Simulation summary

At the LAK with a full core hole on r2SCAN geometries level, an O atom (neighbours Ga at 1.86 Å (which has 4 O), Zn at 1.86 Å (4 O), In at 2.18 Å (6 O)) in a-InGaZnO (In:Ga:Zn = 3:1:2) (no defects, quench #6, broadening = 1 eV, energy calibrated to expt. ZnO peak) (remark: not checked against measurements; a learned potential made the glass) shows a peak cross-section of the O K-edge absorption (1st of 2 peaks) of 1.14 Mb and a peak cross-section of the O K-edge absorption (2nd of 2 peaks) of 0.75 Mb.

According to LAK with a full core hole on r2SCAN geometries, an O atom (neighbours Ga at 1.87 Å (which has 4 O), Zn at 1.89 Å (4 O), In at 2.15 Å (6 O), In at 2.20 Å (6 O); 3.97 Å from the defect) at an O vacancy (charge 0; the missing O was bonded to 1 In and 2 Ga; nearest metals In at 1.3 Å, Ga at 1.8 Å, Ga at 2.4 Å, In at 3.3 Å and Zn at 3.5 Å) in amorphous In-Ga-Zn oxide (In:Ga:Zn = 2:3:1) (1 eV broadening, energy scale calibrated to ZnO's measured peak) (remark: not checked against measurements; a learned potential made the glass) has a peak cross-section of the O K-edge absorption (1st of 2 peaks) of 0.96 Mb and a peak cross-section of the O K-edge absorption (2nd of 2 peaks) of 0.72 Mb.

According to r2SCAN with half a core hole, an O atom (neighbours Ga at 1.86 Å (which has 4 O), Ga at 1.86 Å (4 O), Ga at 1.88 Å (4 O)) in low-density a-InGaZnO4 model with ρ = 5.24 g·cm⁻³ (no defects, quench #7, broadening = 1 eV, energy calibrated to expt. ZnO peak) (remark: not checked against measurements; a learned potential made the glass) has a peak cross-section of the O K-edge absorption (the only peak) of 1.34 Mb.

At the r2SCAN with a full core hole level, an O atom (neighbours Zn at 1.90 Å (which has 5 O), In at 2.13 Å (5 O), In at 2.14 Å (6 O)) in a-InGaZnO (In:Ga:Zn = 10:1:1) (no defects, quench #5, broadening = 1 eV, energy calibrated to expt. ZnO peak) (remark: not checked against measurements; a learned potential made the glass) shows a peak cross-section of the O K-edge absorption (1st of 5 peaks) of 0.71 Mb, a peak cross-section of the O K-edge absorption (2nd of 5 peaks) of 0.78 Mb, a peak cross-section of the O K-edge absorption (3rd of 5 peaks) of 0.66 Mb, a peak cross-section of the O K-edge absorption (4th of 5 peaks) of 0.42 Mb and a peak cross-section of the O K-edge absorption (5th of 5 peaks) of 0.43 Mb.